When TaW3Si8 [C2/m] is calculated with PET-OMAD-S (machine-learned potential), the Hill shear modulus is 157.1 GPa, the Hill Young's modulus EH is 375.3 GPa, the ν (Hill average) is 0.195, the vL (polycrystal) is 6.525 km/s, the vt (polycrystal) is 4.019 km/s and the Debye temperature (elastic) is 552.8 K.
When ordered Ir3Sn0.5Ge0.5 [P4/nbm] is calculated with SevenNet-l3i5 (machine-learned potential), the Hill shear modulus is 44.47 GPa, the Hill Young's modulus EH is 127.2 GPa, the highest Gamma-point phonon wavenumber of the calculated cell is 252.8 cm⁻¹, the E − E(I-42m ordering) is -0.158 meV/atom, the ν (Hill average) is 0.429 and the vL (polycrystal) is 4.438 km/s.
When Y2ScInO6 [R-3] is calculated with SevenNet-l3i5+D3(BJ) (machine-learned potential), the Hill shear modulus is 60.79 GPa, the Hill Young's modulus EH is 156.8 GPa, the elastic constant C11 is 268.7 GPa, the elastic constant C12 is 121.2 GPa, the elastic constant C13 is 67.75 GPa and the elastic constant C33 is 143.5 GPa.
When CdHg4Te5 [I-4] is calculated with r2SCAN, the Hill shear modulus is 13.74 GPa, the Hill Young's modulus EH is 37.00 GPa, the elastic constant C11 is 54.99 GPa, the elastic constant C12 is 30.51 GPa, the elastic constant C13 is 34.88 GPa and the elastic constant C33 is 50.59 GPa. In the lab, Hg0.8Cd0.2Te (alloy, F-43m) shows a Young's modulus of 48.1 GPa (single crystal, (111) face, Bridgman-grown).
We ran PBEsol on CsPbCO3F [P-6m2] and found that its Hill shear modulus is 16.19 GPa, its Hill Young's modulus EH is 43.77 GPa, its elastic constant C11 is 73.75 GPa, its elastic constant C12 is 45.71 GPa and its elastic constant C13 is 28.79 GPa.
We ran PET-OMAD-S (machine-learned potential) on SiC [I-4] and found that its Hill shear modulus is 143.2 GPa, its Hill Young's modulus EH is 343.9 GPa, its elastic constant C11 is 343.2 GPa, its elastic constant C12 is 100.5 GPa, its elastic constant C13 is 119.6 GPa and its elastic constant C33 is 360.8 GPa. In the lab, SiC (phase not stated) shows a shear modulus of 192 GPa. In the lab, SiC (α, P63mc) shows a Young's modulus of 410 GPa (ceramic).
We ran HSE06 on Ca3ZnO [Pm-3m] (remark: doubtful) and found that its Hill shear modulus is 37.04 GPa, its Hill Young's modulus EH is 88.55 GPa, its elastic constant C11 is 83.19 GPa, its elastic constant C12 is 31.08 GPa, its ν (Hill average) is 0.195 and its vL (polycrystal) is 5.757 km/s.
When AlPt2Cu5 [C2/m] is calculated with PET-OMat-S (machine-learned potential), the Hill shear modulus is 46.09 GPa, the Hill Young's modulus EH is 126.1 GPa, the ν (Hill average) is 0.368, the vL (polycrystal) is 4.356 km/s, the vt (polycrystal) is 1.993 km/s and the Debye temperature (elastic) is 283.4 K.
We ran PET-OMat-S (machine-learned potential) on Ca4SbAsBr2 [I-4m2] and found that its Hill shear modulus is 17.00 GPa, its Hill Young's modulus EH is 41.87 GPa, its elastic constant C11 is 73.24 GPa, its elastic constant C12 is 23.93 GPa, its elastic constant C13 is 14.39 GPa and its elastic constant C33 is 23.16 GPa.
We ran PBEsol on rock-salt BaS and found that its Hill shear modulus is 26.44 GPa, its Hill Young's modulus EH is 66.63 GPa, its elastic constant C11 is 105.2 GPa, its elastic constant C12 is 16.80 GPa and its elastic constant C44 is 18.49 GPa.
When HfPd6Al [Cmmm] (ordered Cmmm structure) is calculated with PET-MAD-S 1.6 (machine-learned potential), the Hill shear modulus is 70.29 GPa, the Hill Young's modulus EH is 183.5 GPa, the highest Gamma-point phonon wavenumber of the calculated cell is 228.4 cm⁻¹, the E − E(P4/mmm ordering) is 12.30 meV/atom, the ν (Hill average) is 0.305 and the vL (polycrystal) is 4.661 km/s.
When CO2 phase I is calculated with BEEF-vdW, the Hill shear modulus is 4.27 GPa, the Hill Young's modulus EH is 11.18 GPa, the elastic constant C11 is 13.55 GPa, the elastic constant C12 is 7.83 GPa and the elastic constant C44 is 5.59 GPa. Experiment gives it a Young's modulus of 13.12 GPa (solid, 80 K).
We ran r2SCAN on ZnSnGePAs [P1] and found that its Hill shear modulus is 40.74 GPa, its Hill Young's modulus EH is 100.8 GPa, its ν (Hill average) is 0.237, its vL (polycrystal) is 4.645 km/s and its vt (polycrystal) is 2.726 km/s.
We ran SevenNet-0 (machine-learned potential) on InBPSb [P3m1] and found that its Hill shear modulus is 20.40 GPa, its Hill Young's modulus EH is 55.02 GPa, its elastic constant C11 is 94.05 GPa, its elastic constant C12 is 49.30 GPa, its elastic constant C13 is 32.86 GPa and its elastic constant C33 is 127.8 GPa.
We ran PET-MAD-S 1.6 (machine-learned potential) on Cu4In3Bi [C2/c] and found that its Hill shear modulus is 17.97 GPa, its Hill Young's modulus EH is 50.07 GPa, its highest Gamma-point phonon wavenumber of the calculated cell is 225.1 cm⁻¹, its E − E(Pmm2 ordering) is 2.995 meV/atom, its ν (Hill average) is 0.393 and its vL (polycrystal) is 3.417 km/s.
We ran PBEsol on CdMg5Se6 [P3m1] and found that its Hill shear modulus is 15.04 GPa, its Hill Young's modulus EH is 40.90 GPa, its elastic constant C11 is 73.87 GPa, its elastic constant C12 is 38.62 GPa and its elastic constant C13 is 33.76 GPa.
When MnSn2 [P4/mmm] is calculated with PET-OMat-S (machine-learned potential) (remark: not the ground state), the Hill shear modulus is 14.86 GPa, the Hill Young's modulus EH is 38.20 GPa, the elastic constant C11 is 69.48 GPa, the elastic constant C12 is 33.08 GPa, the elastic constant C13 is 13.75 GPa and the elastic constant C33 is 33.39 GPa.
We ran MACE-MPA-0 (machine-learned potential) on Ba3Nb2TiO9 [P-3m1] and found that its Hill shear modulus is 80.00 GPa, its Hill Young's modulus EH is 204.3 GPa, its elastic constant C11 is 257.8 GPa, its elastic constant C12 is 98.57 GPa, its elastic constant C13 is 101.6 GPa and its elastic constant C33 is 253.2 GPa.
When LiGaGeSe4 [I-4] is calculated with PBEsol, the Hill shear modulus is 16.21 GPa, the Hill Young's modulus EH is 40.81 GPa, the elastic constant C11 is 41.49 GPa, the elastic constant C12 is 12.71 GPa and the elastic constant C13 is 27.06 GPa.
When Cu2CdSiSe3Te [Cm] (0.5 GPa) is calculated with PBEsol, the Hill shear modulus is 24.18 GPa, the Hill Young's modulus EH is 64.81 GPa, the ν (Hill average) is 0.340, the vL (polycrystal) is 4.191 km/s and the vt (polycrystal) is 2.064 km/s.
We ran MACE-MPA-0 (machine-learned potential) on MgCo2Pb [P4/mmm] and found that its Hill shear modulus is 48.80 GPa, its Hill Young's modulus EH is 125.6 GPa, its elastic constant C11 is 166.7 GPa, its elastic constant C12 is 44.90 GPa, its elastic constant C13 is 82.06 GPa and its elastic constant C33 is 134.8 GPa.
We ran PBEsol on Sc2AuIn [P4/mmm] (remark: doubtful) and found that its Hill shear modulus is 30.41 GPa, its ν (Hill average) is 0.347, its vL (polycrystal) is 3.987 km/s, its vt (polycrystal) is 1.927 km/s and its Debye temperature (elastic) is 236.2 K.
We ran PBEsol on KTaO2 [P63/mmc] and found that its Hill shear modulus is 103.2 GPa, its Hill Young's modulus EH is 254.8 GPa, its elastic constant C11 is 349.0 GPa, its elastic constant C12 is 107.4 GPa and its elastic constant C13 is 60.58 GPa.
We ran MACE-MPA-0 (machine-learned potential) on Al3AsS3 [Cm] and found that its Hill shear modulus is 21.76 GPa, its Hill Young's modulus EH is 56.04 GPa, its ν (Hill average) is 0.288, its vL (polycrystal) is 5.265 km/s, its vt (polycrystal) is 2.874 km/s and its Debye temperature (elastic) is 337.1 K.
When CdIn2SnAs3P [P1] is calculated with PET-OMAD-S (machine-learned potential), the Hill shear modulus is 25.81 GPa, the Hill Young's modulus EH is 66.86 GPa, the highest Gamma-point phonon wavenumber of the calculated cell is 318.3 cm⁻¹, the relative energy vs. the Cm ordering with 67% heteroatomic pairs is 6.979 meV/atom, the ν (Hill average) is 0.295 and the vL (polycrystal) is 4.046 km/s.
When CrCo3S4 [P-43m] is calculated with PET-OMat-S (machine-learned potential), the Hill shear modulus is 22.29 GPa, the Hill Young's modulus EH is 58.80 GPa, the elastic constant C11 is 115.2 GPa, the elastic constant C12 is 23.45 GPa, the elastic constant C44 is 13.12 GPa and the ν (Hill average) is 0.319.
We ran EAM (force field) on Ta4Au [I4/m] (remark: doubtful: it relaxed to a cell whose proportions differ from the given one's by over 8%) and found that its Hill shear modulus is 56.50 GPa, its Hill Young's modulus EH is 152.2 GPa, its elastic constant C11 is 241.9 GPa, its elastic constant C12 is 120.4 GPa, its elastic constant C13 is 138.9 GPa and its elastic constant C33 is 212.2 GPa.
We ran PET-OMat-S (machine-learned potential) on VCuGa2 [P4/mmm] and found that its Hill shear modulus is 64.75 GPa, its Hill Young's modulus EH is 166.7 GPa, its elastic constant C11 is 192.2 GPa, its elastic constant C12 is 83.97 GPa, its elastic constant C13 is 101.6 GPa and its elastic constant C33 is 222.7 GPa.
When Pt5Cu [Amm2] is calculated with SevenNet-l3i5 (machine-learned potential), the Hill shear modulus is 41.72 GPa, the Hill Young's modulus EH is 117.2 GPa, the total-energy difference E − E_Cmmm is 37.19 meV/atom, the ν (Hill average) is 0.405, the vL (polycrystal) is 3.728 km/s and the vt (polycrystal) is 1.487 km/s.
When YFe2CoC [P4/mmm] is calculated with PBEsol (remark: doubtful: the cell is unstable against strain in DFT), the Hill shear modulus is 90.53 GPa, the Hill Young's modulus EH is 234.7 GPa, the elastic constant C11 is 371.1 GPa, the elastic constant C12 is 130.2 GPa, the elastic constant C13 is 111.5 GPa and the elastic constant C33 is 291.8 GPa.
We ran r2SCAN on Cs2ScCl5 [P4/mmm] and found that its Hill shear modulus is 7.92 GPa, its Hill Young's modulus EH is 19.71 GPa, its elastic constant C11 is 21.26 GPa, its elastic constant C12 is 2.03 GPa and its elastic constant C13 is 7.47 GPa.
We ran rVV10 on C12H14Cl2P2O8 [P-1] and found that its Hill shear modulus is 4.87 GPa, its Hill Young's modulus EH is 13.20 GPa and its ν (Hill average) is 0.355.